Computed values

We ran PBE on LiSrP in P-62m and found that its mean atomic volume is 23 Å^3/atom.